First-principles data

Within optB88-vdW//rev-vdW-DF2, the reaction step from RuOF₄* and AlH₃* to AlH₃F* and RuOF₃* on the Ru(0001) facet (remark: this method puts whole depositions too far uphill) is found to have a reaction energy (each species adsorbed separately) of -2.27 eV.